Calculated properties

WO₃ in non-crystalline form, reaction W-O + HBr → W-Br + H-O of one molecule with one W-O bond, single typical site, bond length 1.91 Å, target W coordination: 5 O, leaving O coordination: 2 W, bond angle at O: 108°, molecule alongside but not yet reacted
functional: r2SCAN+rVV10
remark: a learned potential made the glass; its cells are open ones, with large voids
W(attacked)–O(leaving) distance: 1.91 angstrom
distance from the molecule-derived Br to the attacked W site: 3.22 angstrom
interatomic distance between the reacting molecule's Br and the migrating H: 1.49 angstrom
distance d(O–H) between the leaving and transferred atoms: 3.87 angstrom